Simulation summary

DFT (PBE) gives Hf1 N1 Ti1 (Cmmm, #65) (1 + 1 superlattice) a formation energy per atom of -1.28 eV/atom.